[r²SCAN] tantalum trialuminide (I4/mmm, No. 139), single additional Ta atom, on the Al sublattice, displacing the host Al, D0_22 type (remark: a host atom left its site as it relaxed): defect relaxation volume (256-site supercell) = 25.2 Å^3, shortest defect–Ta distance = 2.78 Å
[optB88-vdW//rev-vdW-DF2] N(CH3)2 ligand loss from adsorbed Al(N(CH3)2)3, Al(N(CH3)2)3* → Al(N(CH3)2)2* + N(CH3)2*, on the Al-terminated NiAl(100) surface (remark: this method puts whole depositions too far uphill): reaction energy relative to isolated adsorbed species, without coadsorbate interactions = -0.26 eV
[HISS] an O vacancy in amorphous In-Y oxide (In:Y = 5:1) (remark: a learned potential made the glass; not checked against measurements; some of its traps are shallow in r2SCAN, and may ionise in a larger cell; leaves out sites that trap nothing; at some sites another trap is over 1 eV lower): standard deviation among sites of the thermodynamic charge transition level (+2/0) = 0.43 eV, SD of the (+2/0) CTL over sites, with any downhill hop taken in both charge states = 0.59 eV, σ of the (+2/0) transition level over sites, same site for both charge states = 0.54 eV
[r2SCAN+rVV10] hydroxyl-terminated monoclinic HfO2(-111) with 2.3 terminal and 2.3 bridged OH per nm², band of the antisymmetric C-H stretch of CH2 bonded to C and Ga (mixed with the antisymmetric C-H stretch of CH3 bonded to C; one mode per cell) at the reacting site after the step O-H* + GaEt3 → O-GaEt2* + C2H6, cell area 1.3 nm² (remark: not checked against measurements; the product may have lower forms): per-cell infrared absorption intensity for light polarized normal to the surface = 7.3 km/mol
[HSE06] In vacancy near the interface of pseudomorphic In0.5Ga0.5As on InP(001), 5.1 Å into the In0.5Ga0.5As from interface 1, at a site bonded to 4 As, Fermi level at the VBM of In0.5Ga0.5As, against tetragonal In (remark: one site in one model; a hybrid's energy for a metal is a doubtful reference; not checked against measurements): formation energy (q = -1) = 3.95 eV, formation energy (q = -2) = 4.29 eV, formation energy (q = -3) = 4.87 eV
[r2SCAN+rVV10] bare amorphous Al2O3, etch step *AlF + HF(g) → *AlF-F + H (on 1 O) (HF splitting its H-F bond; once the site has reacted with 1 HF), at a site with one Al that starts bonded to F at 1.66, O at 1.71, O at 1.79 and O at 1.83 Å, 1.11 nm² cell (remark: not checked against measurements; one patch of a glass that a learned potential made): reactant adsorption energy (negative if bound) = -1.01 eV, product energy relative to the separated reactants = -1.21 eV
[HSE06] nitrogen substituting for oxygen in amorphous gallium zinc oxide with Ga:Zn = 5:1, avg. over sites (remark: a learned potential made the glass; not checked against measurements, and a related check on crystals missed; a single hole may be bound too weakly): (0/+1) defect level below the bottom of the conduction band = 1.57 eV, (-1/0) defect level below the bottom of the conduction band = 1.55 eV, (0/+1) defect level above the top of the valence band = 1.85 eV, (-1/0) defect level above the top of the valence band = 1.88 eV
[rev-vdW-DF2] reaction MoH2Cp2(g) + 2 SiH4(g) → MoSi2(s) + 10/3 C2H2(g) + 10/3 CH4(g) (remark: this method missed its lab check, putting depositions too far uphill): reaction energy (electronic) = 1.41 eV, Gibbs free energy of reaction at 200 °C and 1 bar partial pressure of each gas = -1.04 eV, Gibbs free energy of reaction at 300 °C and 1 bar partial pressure of each gas = -1.61 eV, Gibbs free energy of reaction at 400 °C and 1 bar partial pressure of each gas = -2.19 eV
[HSE06 on r2SCAN+rVV10 geometries] Li-doped zincblende Zn0.67Mg0.33O (8.33% cation substitution) with charge-compensating vacancies on 4.17% of the O sites, fully relaxed, single Zn28Mg16Li4O46 SQS (remark: not checked against measurements): relative energy (wurtzite phase = 0) = 39.9 meV per formula unit
[RPBE//r2SCAN+rVV10] SnF4(001), reaction Sn* + 4 F* + 4 Ga(NMe2)3(g) → Sn vacancy + Sn(NMe2)4(g) + 4 GaF(NMe2)2(g) at a top Sn atom (originally bonded to 6 F), 1.65 nm² surface cell (remark: r2SCAN+rVV10 missed its lab check on which materials etch): energy of the overall reaction per atom removed = 0.77 eV
[PBEsol ΔSCF on r2SCAN+rVV10 geometries] pristine (010) facet of Pnma NiSi (smallest lattice constant b), Cl atom (bonded to W, and to Si of the surface; one of 2 alike) of intact adsorbed WCl5, surface coverage 0.89 nm⁻² (remark: not checked against measurements; the thin slab distorts; the surface is metastable, as it has a lower form; at best metastable, as a reacted form is lower): ΔBE(Cl 2p3/2) vs. Cl bonded to H in HCl(g) (adsorbate-free surface work function Φ added) = -3.49 eV
[r2SCAN-D4/SMD//B3LYP-D4] HF2⁻ attack on a Ge(SiH3)(OH)F-SiH3 cluster representing SiGe with Ge–Si bond rupture in aqueous medium, 3 added explicit waters, c(etchant) = 1 mol/L, along the associative path (remark: this method missed its lab check): ΔG(separated reactants → reactant complex) at 25 °C = 15.5 kJ/mol, Gibbs free energy of the first intermediate (adduct) relative to the separated reactants at 25 °C = 6.2 kJ/mol, Gibbs free energy of TS2 (Ge–Si bond cleavage) relative to the separated reactants at 25 °C = 129.7 kJ/mol, Gibbs free energy change at 25 °C from the separated reactants to the second intermediate, with the bond broken and a new group bonded to the central atom = 119.1 kJ/mol, Gibbs free energy change at 25 °C from the separated reactants to the third transition state (2 H transfers) = 129.1 kJ/mol, ΔG of the product complex vs. separated reactants (25 °C) = -31.4 kJ/mol
[PBEsol] wurtzite AlN co-doped with Ga (8.33% of cation sites) and Gd (8.33% of cation sites), 0 GPa, one Al40Ga4Gd4N48 quasirandom supercell, spatially uniform +P to −P switching through P6_3/mmc (remark: the same calculation in r2SCAN+rVV10 missed its lab check; real films switch at far lower fields): intrinsic coercive field from max. dE/dP along the path, forward switching = 27.7 MV/cm, homogeneous-switching coercive field from the path's steepest slope, backward = 27.5 MV/cm
[rev-vdW-DF2] reaction Ru(dmbd)(CO)3* + O* → Ru(CH3C(CH2)C(CH2)CH2)(CO)3* + OH* on Ru(10-15) precovered with 5.9 O per nm², 1.69 nm² cell, dmbd: 2,3-dimethylbutadiene (remark: the search may have missed a lower arrangement of the layer): carbon-hydrogen distance in the activated complex (bond being broken) = 1.45 Å, H-O separation at the saddle point for the nascent bond = 1.17 Å, transition-state imaginary-mode wavenumber with immobile slab atoms, sign dropped = 1155 cm^-1, net Bader charge of the adsorbate at the transition state = -1.58 e, ΔZPE‡ (forward) = -0.17 eV
[LAK on r2SCAN geometries] amorphous In-Ga-Zn oxide (In:Ga:Zn = 3:2:1), Ga atom (bonded to 4 O; 3.28 Å from the defect) at an O vacancy (charge 0; the missing O was bonded to 4 In; nearest metals In at 1.7 Å, In at 2.1 Å, In at 2.1 Å, In at 2.3 Å and Ga at 3.3 Å) (remark: such values missed their lab check; a learned potential made the glass): C_Q (e²qQ/h) of ⁷¹Ga = -17.7 MHz
[r²SCAN] monoclinic ZrO2 (P21/c), Ga on Zr's site next to La on Zr's site, charge -2: Bader charge on a single O atom at 1.0 Å from the defect centre = -1.31 e, Bader charge on a single O atom at 2.1 Å from the defect centre = -1.31 e, Bader charge on a single O atom at 2.3 Å from the defect centre = -1.30 e, Bader charge on a single O atom at 2.7 Å from the defect centre = -1.35 e, Bader charge on a single Zr atom at 2.9 Å from the defect centre = 2.64 e, Bader charge on a single Zr atom at 3.0 Å from the defect centre = 2.65 e
[LAK on r2SCAN geometries] amorphous Ga-Zn-O with Ga:Zn = 1:2, O atom (bonded to 1 Ga and 2 Zn at 1.82 to 1.97 Å), quenched, defect-free, sample ID 6 (remark: such values missed their lab check; a learned potential made the glass): nuclear quadrupole coupling constant C_Q of ¹⁷O = 3.53 MHz
[HSE06 ΔSCF on r2SCAN+rVV10 geometries] bare β-Si3N4(0001), F atom (bonded to Si of the surface; one of 3 alike) of reacted octafluorocyclobutane (split into C4F5 (on N and Si) and 3 × F (on Si)), coverage 0.67 per nm² (remark: not checked against measurements; the surface is metastable, as it has a lower form; other products may be lower): F 1s binding energy minus that of F bonded to C in gaseous C4F8 = -3.18 eV
[rev-vdW-DF2 on r2SCAN+rVV10 geometries] single F atom on freestanding 1L h-BN with one V_N defect, TS geometry for translocation, relaxed defect not the same on both sides, one termed the upper side: largest antiparallel atomic moment, magnitude in the PAW sphere = 0.35 Bohr magnetons, magnitude of the largest atomic moment in its PAW sphere = 0.35 Bohr magnetons
[DD-RSH-CAM] tellurantimony (antimony tritelluride), Ca-on-Sb substitution (remark: this method missed its lab check): most positive thermodynamically stable charge state = 0.00 e, lowest stable charge state q = -1 e
[RPBE//r2SCAN+rVV10] Si(100)-(2×1):H (one H per dimer atom), reaction Si-H* + SiMe3(NHSiMe3) → Si-NHSiMe3* + SiHMe3 (ligand's swap with surface hydrogen), 1.18 nm² supercell (remark: not checked against measurements): reactant adsorption energy (negative if bound) = 0.38 eV, ΔE from infinitely separated reactants to infinitely separated products = 0.48 eV, energy of reaction with all products still adsorbed, relative to the isolated reactants = 0.75 eV, desorption energy of the gaseous byproduct = -0.27 eV
[r2SCAN+rVV10] clean W(110) surface, N atom (bonded to 2 C and Zr) of intact adsorbed Zr(NMe2)4, surface coverage 0.88 nm⁻² (remark: at best metastable, as a reacted form is lower): N-C bond length (min) = 1.44 Å, longest N–C bond = 1.45 Å, N–Zr bond length = 2.09 Å, perpendicular height above the outermost heavy atom of the adsorbate-free substrate = 4.7 Å
[r2SCAN molecular dynamics] α-quartz SiO2(0001) with 9.7 geminal silanols per nm², after adding 5.6 HCl per nm², one impact of a neutral 25 eV Ar atom, incident along the normal, aimed at a point 0.1 Å from the highest Si atom, on a line that passes 1.22 Å from Cl 0.6 Å above the top and 0.10 Å from Si 1.1 Å below the top, slab at 0 K, depths below the host's highest atom, negative above it (remark: one trajectory, not a mean): depth of the impinging particle after 1.2 fs of simulation time = -4.02 Å, depth of the impinging particle after 7.1 fs of simulation time = -3.37 Å, depth of the impinging particle after 13 fs of simulation time = -2.72 Å, depth of the impinging particle after 19 fs of simulation time = -2.10 Å, depth of the impinging particle after 24.1 fs of simulation time = -1.64 Å, depth of the impinging particle after 26.9 fs of simulation time = -1.43 Å
[RPBE on rescaled r2SCAN geometries] OsSi (Pm-3m), free-standing 3.09 nm thick (100) film, 21 atomic layers, both faces Si-terminated (remark: this method missed its lab check on elements' work functions): WF = 5.11 eV
[rev-vdW-DF2] solid Fe(phen)2(CNS)2, molecular crystal, space group Pbcn, 4 formula units per primitive cell: mass per unit volume = 1.593 g/cm^3, lattice constant along the shortest cell axis = 9.877 Å, second-longest unit-cell edge = 13.231 Å, lattice constant along the longest cell axis = 16.986 Å
[r²SCAN] Zn+Si co-substituted Al0.67Sc0.33N in the zinc blende structure (cation site fractions: Zn 8.33%, Si 8.33%), fully relaxed, single Al24Sc16Si4Zn4N48 SQS (remark: not checked against measurements): a-axis lattice parameter = 4.535 Å
[r²SCAN] gallium monoarsenide, B-on-As substitution, charge -2, Td symmetry, local vibrational mode: the only one, 3-fold degenerate: ω_harm = 588 cm^-1, harmonic mode frequency ω (64-site supercell, Brillouin zone sampled at one point) = 585 cm^-1, harmonic wavenumber ν̃ after ¹¹B → ¹⁰B isotope substitution of the defect boron atom = 614 cm^-1
[r2SCAN+rVV10] glassy Al3O3N, one Ne atom, lowest-energy interstitial site of one cell, centre 2.2 Å from the nearest pristine host atom, shortest contact with the host Ne···O 2.36 Å, static configuration (remark: a learned potential made the glass): harmonic wavenumber ν̃ of the highest-frequency guest mode in a rigid glass matrix = 320 cm^-1, 2nd highest guest harmonic frequency in the frozen-host approximation = 130 cm^-1, 3rd largest harmonic wavenumber of the guest species with the host immobilized = 100 cm^-1
[ωB97M-V/SMD//B3LYP-D4] aqueous oxidation of the Si-Sb bond of SiH2(OH)-SbH2 (a cluster model of antimony-doped silicon) by H2O2 with NH3, stepwise oxidation mechanism, with 3 additional explicit waters, etchant as a preformed complex at 1 M (remark: this method missed its lab check): ΔG(separated reactants → reactant complex) at 25 °C = 23.1 kJ/mol, ΔG_TS1 relative to the sum of the isolated reactants (Si–O bond making, T = 25 °C) = 48.4 kJ/mol, Gibbs free energy of the first intermediate (adduct) relative to the separated reactants at 25 °C = 29.8 kJ/mol, Gibbs free energy change at 25 °C from the separated reactants to the second intermediate, with the bond broken and a new group bonded to the central atom = 11.6 kJ/mol, Gibbs energy of the third transition state relative to the separated reactants (Sb-O forms, O-O breaks and H transfer, 25 °C) = 30.3 kJ/mol, ΔG of the product complex vs. separated reactants (25 °C) = -414.9 kJ/mol
[PW6B95-D3(BJ)//ωB97X-D3(BJ)] reaction of Al(CH3)I2 with HI to form AlI3 and CH4 in the gas phase (remark: the same calculation in ωB97M-V missed its lab check on activation energies): activation enthalpy at 298 K relative to the separated reactants on the singlet surface = 15.0 kJ/mol
[HSE06 on r2SCAN geometries] In-Ga-Zn oxide (amorphous, 1:4:1 metal atomic ratio), O atom (bonded to 2 In and 2 Ga; to 1 In and 2 Ga without the defect; 3.41 Å from the defect) at an O vacancy holding one H (charge -1; as H on metal; the missing O was bonded to 1 In, 2 Ga and 1 Zn; nearest metals Zn at 2.1 Å, In at 2.2 Å, Ga at 2.2 Å, Ga at 2.8 Å and Zn at 3.1 Å) (remark: such values missed their lab check; a learned potential made the glass; it may ionize in a larger cell; metals trap two of the electrons, and in HSE06 such forms are almost never as stable as charge +1): nuclear quadrupole coupling constant C_Q of ¹⁷O = 3.77 MHz
[LAK on r2SCAN geometries] In-Ga-Zn oxide (amorphous, 2:3:1 metal atomic ratio), O atom (of those within 4 Å) whose 1s level changes most at an O vacancy (charge 0) (remark: such values missed their lab check; a learned potential made the glass; some sites may ionize in a larger cell; some sites include a lasting rearrangement of the glass): average absolute ¹⁷O quadrupole coupling constant C_Q for the 3 sites where O is bonded to 3 In and 1 Zn = 2.37 MHz, average absolute ¹⁷O quadrupole coupling constant C_Q for the 5 sites where O is bonded to 1 In and 2 Ga = 4.76 MHz, ¹⁷O quadrupole coupling constant magnitude C_Q averaged over the 4 sites where the ¹⁷O bonds to 1 In, 1 Ga and 1 Zn = 3.80 MHz